Task: estimate the r²SCAN result for an O atom (bonded to 1 Ga and 2 Zn; 3.75 Å from the defect) at interstitial H (charge +1; as a hydroxyl; nearest metals Zn at 2.4 Å, Zn at 2.5 Å, Zn at 2.5 Å, Zn at 2.6 Å and Zn at 2.6 Å) in amorphous Ga-Zn-O with Ga:Zn = 1:5 (remark: such values missed their lab check; a learned potential made the glass).
Answer: quadrupole coupling C_Q of ¹⁷O 4.39 MHz and field-gradient asymmetry η 0.45

Task: estimate the r²SCAN with semicore states result for an O atom (bonded to 2 Ga and 1 Zn at 1.85 to 2.10 Å) in amorphous In-Ga-Zn-O (In:Ga:Zn = 1:3:6) (melt-quench model no. 8, without defects) (remark: such values missed their lab check; a learned potential made the glass; the sign means little, as η is near 1).
Answer: quadrupole coupling C_Q of ¹⁷O 5.63 MHz

Task: estimate the LAK on r²SCAN geometries result for an O atom (bonded to 3 In and 1 Ga; 3.94 Å from the defect) at an O vacancy holding one H (charge -1; as H on metal; the missing O was bonded to 2 In and 1 Ga; nearest metals Ga at 1.6 Å, In at 1.9 Å, In at 2.4 Å, In at 3.1 Å and Ga at 3.1 Å) in amorphous In-Ga-O with In:Ga = 2:1 (remark: such values missed their lab check; a learned potential made the glass; metals trap two of the electrons, and in HSE06 such forms are almost never as stable as charge +1; the sign means little, as η is near 1).
Answer: quadrupole coupling C_Q of ¹⁷O -1.61 MHz

Q: What does r²SCAN with semicore states give for an O atom (bonded to 1 In and 2 Ga at 1.84 to 2.19 Å) in amorphous In-Ga-Zn-O (In:Ga:Zn = 1:4:1) (melt-quench model no. 8, without defects) (remark: such values missed their lab check; a learned potential made the glass)?
A: The quadrupole coupling C_Q of ¹⁷O is 5.23 MHz.

Task: estimate the LAK on r²SCAN geometries result for an O atom (bonded to 4 In at 2.07 to 2.30 Å) in amorphous In-Zn-O with In:Zn = 2:1 (melt-quench model no. 3, without defects) (remark: such values missed their lab check; a learned potential made the glass).
Answer: quadrupole coupling C_Q of ¹⁷O -2.50 MHz

Q: What does r²SCAN give for an O atom (bonded to 3 Ga; 3.06 Å from the defect) at an O vacancy (charge 0; the missing O was bonded to 3 Ga; nearest metals Ga at 1.5 Å, Ga at 1.7 Å, Ga at 2.4 Å, Ga at 3.1 Å and Ga at 3.4 Å) in amorphous Ga-Zn-O with Ga:Zn = 5:1 (remark: such values missed their lab check; a learned potential made the glass)?
A: The quadrupole coupling C_Q of ¹⁷O is 6.96 MHz and the field-gradient asymmetry η is 0.28.

Q: What does HSE06 on r²SCAN geometries give for an O atom (bonded to 1 In and 2 Ga; 3.08 Å from the defect) at an O vacancy holding one H (charge +1; as H on metal; the missing O was bonded to 2 Ga; nearest metals Ga at 1.8 Å, Ga at 2.0 Å, Ga at 2.7 Å, In at 3.3 Å and In at 3.6 Å) in amorphous In-Ga-O with In:Ga = 1:2 (remark: such values missed their lab check; a learned potential made the glass)?
A: The quadrupole coupling C_Q of ¹⁷O is 5.55 MHz.

Q: What does HSE06 on r²SCAN geometries give for an O atom (bonded to 4 Zn; 1.89 Å from the defect) at an O vacancy (charge +2; the missing O was bonded to 4 Zn; nearest metals Zn at 1.7 Å, Zn at 2.4 Å, Zn at 2.7 Å, Zn at 2.9 Å and In at 3.1 Å) in amorphous In-Zn-O with In:Zn = 1:5 (remark: such values missed their lab check; a learned potential made the glass; includes a lasting rearrangement of the glass)?
A: The quadrupole coupling C_Q of ¹⁷O is 3.25 MHz.

Task: estimate the r²SCAN result for an O atom (bonded to 2 In and 1 Ga; 3.06 Å from the defect) at an O vacancy (charge 0; the missing O was bonded to 4 In; nearest metals In at 1.7 Å, In at 2.1 Å, In at 2.1 Å, In at 2.3 Å and Ga at 3.3 Å) in amorphous In-Ga-Zn-O (In:Ga:Zn = 3:2:1) (remark: such values missed their lab check; a learned potential made the glass).
Answer: quadrupole coupling C_Q of ¹⁷O 4.84 MHz and field-gradient asymmetry η 0.38

Q: What does HSE06 on r²SCAN geometries give for an O atom (bonded to 3 In; 3.36 Å from the defect) at an O vacancy (charge 0; the missing O was bonded to 3 In and 1 Zn; nearest metals In at 2.1 Å, In at 2.1 Å, Zn at 2.6 Å, In at 2.9 Å and Zn at 3.7 Å) in amorphous In-Ga-Zn-O (In:Ga:Zn = 10:1:1) (remark: such values missed their lab check; a learned potential made the glass)?
A: The quadrupole coupling C_Q of ¹⁷O is 3.25 MHz.

Task: estimate the r²SCAN with semicore states result for an O atom (bonded to 3 Ga at 1.85 to 1.89 Å) in amorphous Ga-Zn-O with Ga:Zn = 1:1 (melt-quench model no. 6, without defects) (remark: such values missed their lab check; a learned potential made the glass).
Answer: quadrupole coupling C_Q of ¹⁷O 6.37 MHz

Task: estimate the r²SCAN result for an O atom (of a hydroxyl; neighbours In at 2.26 Å (which has 6 O), Zn at 2.34 Å (5 O), Zn at 2.42 Å (5 O), In at 2.64 Å (6 O); H at 0.968 Å; 0.97 Å from the defect) at interstitial H (charge -1; as a hydroxyl; nearest metals In at 2.5 Å, Zn at 2.6 Å, In at 2.7 Å, In at 2.7 Å and Zn at 2.8 Å) in amorphous In-Ga-Zn-O (In:Ga:Zn = 1:2:1) (remark: such values missed their lab check; a learned potential made the glass; it may ionize in a larger cell; metals trap two of the electrons, and in HSE06 such forms are almost never as stable as charge +1; includes a lasting rearrangement of the glass).
Answer: quadrupole coupling C_Q of ¹⁷O -6.31 MHz and field-gradient asymmetry η 0.43

Task: estimate the r²SCAN result for an O atom (bonded to 1 In and 2 Ga; 3.82 Å from the defect) at interstitial H (charge -1; as H on metal; nearest metals Ga at 1.6 Å, In at 2.3 Å, Ga at 3.0 Å, In at 3.1 Å and Ga at 3.2 Å) in amorphous In-Ga-O with In:Ga = 1:5 (remark: such values missed their lab check; a learned potential made the glass; usually not the lowest form at this charge).
Answer: quadrupole coupling C_Q of ¹⁷O 3.51 MHz and field-gradient asymmetry η 0.47

Task: estimate the LAK on r²SCAN geometries result for an O atom (bonded to 3 Ga and 1 Zn; to 2 Ga and 1 Zn without the defect; 3.96 Å from the defect) at interstitial H (charge +1; as a hydroxyl; nearest metals Zn at 2.4 Å, Ga at 2.4 Å, Ga at 2.6 Å, Zn at 2.6 Å and Ga at 2.8 Å) in amorphous Ga-Zn oxide (Ga:Zn = 2:1) (remark: such values missed their lab check; a learned potential made the glass; includes a lasting rearrangement of the glass).
Answer: quadrupole coupling C_Q of ¹⁷O -2.53 MHz

Task: estimate the LAK on r²SCAN geometries result for an O atom (bonded to 1 In and 3 Zn; 2.91 Å from the defect) (the lower in coupling of 2 such) at an O vacancy holding two H (charge 0; as two H on metals; the missing O was bonded to 4 Zn; nearest metals Zn at 1.7 Å, Zn at 2.0 Å, Zn at 2.5 Å, Zn at 3.1 Å and Zn at 3.4 Å) in amorphous In-Zn-O with In:Zn = 1:3 (remark: such values missed their lab check; a learned potential made the glass; includes a lasting rearrangement of the glass).
Answer: quadrupole coupling C_Q of ¹⁷O 1.10 MHz

Q: What does HSE06 on r²SCAN geometries give for an O atom (bonded to 3 In; 3.41 Å from the defect) at interstitial H (charge -1; as H on metal; nearest metals In at 1.9 Å, In at 1.9 Å, In at 2.3 Å, In at 3.0 Å and Zn at 3.6 Å) in amorphous In-Zn-O with In:Zn = 5:1 (remark: such values missed their lab check; a learned potential made the glass; usually not the lowest form at this charge)?
A: The quadrupole coupling C_Q of ¹⁷O is 3.57 MHz.

Task: estimate the LAK on r²SCAN geometries result for an O atom (of a hydroxyl; neighbours Ga at 1.89 Å (which has 4 O), In at 2.16 Å (5 O), In at 2.61 Å (6 O); H at 1.040 Å; 1.04 Å from the defect) at interstitial H (charge +1; as a hydroxyl; nearest metals Ga at 2.4 Å, Ga at 2.7 Å, In at 2.8 Å, In at 2.8 Å and In at 2.8 Å) in amorphous In-Ga-O with In:Ga = 1:1 (remark: such values missed their lab check; a learned potential made the glass).
Answer: quadrupole coupling C_Q of ¹⁷O 3.46 MHz and field-gradient asymmetry η 0.66

Q: What does LAK on r²SCAN geometries give for an O atom (bonded to 4 In; 3.55 Å from the defect) at an O vacancy holding two H (charge +2; as one H on metal and a hydroxyl; the missing O was bonded to 4 In; nearest metals In at 2.0 Å, In at 2.3 Å, In at 2.4 Å, In at 2.9 Å and In at 4.0 Å) in amorphous In2O3 (remark: such values missed their lab check; a learned potential made the glass)?
A: The quadrupole coupling C_Q of ¹⁷O is -2.45 MHz.

Task: estimate the LAK on r²SCAN geometries result for an O atom (bonded to 4 Zn; 3.33 Å from the defect) at an O vacancy (charge +2; the missing O was bonded to 1 In and 3 Zn; nearest metals Zn at 2.2 Å, In at 2.3 Å, Zn at 2.3 Å, Zn at 2.9 Å and Zn at 3.7 Å) in amorphous In-Ga-Zn oxide (In:Ga:Zn = 5:1:6) (remark: such values missed their lab check; a learned potential made the glass; includes a lasting rearrangement of the glass; the sign means little, as η is near 1).
Answer: quadrupole coupling C_Q of ¹⁷O -1.53 MHz

Task: estimate the LAK on r²SCAN geometries result for an O atom (neighbours Ga at 1.84 Å (which has 4 O), In at 2.17 Å (5 O), In at 2.44 Å (6 O), In at 2.49 Å (5 O); 2.49 Å from the defect) at an O vacancy with one H 2.1 Å away (charge -1; as H on metal; the missing O was bonded to 1 In and 2 Ga; the metals nearest to the vacant site are Ga at 1.6 Å, Ga at 1.6 Å, In at 2.3 Å, Ga at 3.5 Å and Ga at 3.8 Å) in amorphous In-Ga-Zn-O (In:Ga:Zn = 2:3:1) (remark: such values missed their lab check; a learned potential made the glass; metals trap two of the electrons, and in HSE06 such forms are almost never as stable as charge +1).
Answer: quadrupole coupling C_Q of ¹⁷O 2.94 MHz and field-gradient asymmetry η 0.65

Q: What does r²SCAN give for an O atom (bonded to 1 In and 2 Zn; 1.56 Å from the defect) at interstitial H (charge -1; as a hydroxyl; nearest metals Zn at 2.2 Å, In at 2.4 Å, Zn at 2.4 Å, Zn at 2.7 Å and Zn at 3.0 Å) in amorphous In-Ga-Zn oxide (In:Ga:Zn = 1:1:2) (remark: such values missed their lab check; a learned potential made the glass; it may ionize in a larger cell; metals trap two of the electrons, and in HSE06 such forms are almost never as stable as charge +1)?
A: The quadrupole coupling C_Q of ¹⁷O is 3.01 MHz and the field-gradient asymmetry η is 0.87.

Q: What does r²SCAN give for an O atom (bonded to 3 Ga; 2.95 Å from the defect) at interstitial H (charge -1; as H on metal; nearest metals Zn at 1.6 Å, Zn at 1.8 Å, Ga at 3.2 Å, Ga at 3.4 Å and Zn at 3.5 Å) in amorphous Ga-Zn-O with Ga:Zn = 1:2 (remark: such values missed their lab check; a learned potential made the glass; usually not the lowest form at this charge; includes a lasting rearrangement of the glass)?
A: The quadrupole coupling C_Q of ¹⁷O is 4.79 MHz and the field-gradient asymmetry η is 0.12.

Q: What does r²SCAN give for an O atom (bonded to 3 In and 1 Zn; 2.59 Å from the defect) at interstitial H (charge -1; as H on metal; nearest metals In at 1.9 Å, In at 2.0 Å, In at 2.7 Å, In at 2.9 Å and In at 3.5 Å) in amorphous In-Ga-Zn-O (In:Ga:Zn = 4:1:1) (remark: such values missed their lab check; a learned potential made the glass; usually not the lowest form at this charge)?
A: The quadrupole coupling C_Q of ¹⁷O is -1.71 MHz and the field-gradient asymmetry η is 0.36.

Task: estimate the r²SCAN result for an O atom (bonded to 2 In and 2 Ga; 3.70 Å from the defect) at an O vacancy holding one H (charge -1; as H on metal; the missing O was bonded to 4 In; nearest metals In at 1.7 Å, In at 2.3 Å, In at 2.4 Å, In at 2.7 Å and In at 3.2 Å) in amorphous In-Ga oxide (In:Ga = 3:1) (remark: such values missed their lab check; a learned potential made the glass; it may ionize in a larger cell; metals trap two of the electrons, and in HSE06 such forms are almost never as stable as charge +1).
Answer: quadrupole coupling C_Q of ¹⁷O -2.54 MHz and field-gradient asymmetry η 0.17